Calculated properties

Sr3PbS4 (R-3m) by DFT (r2SCAN) -> heat of formation -2.01 eV per atom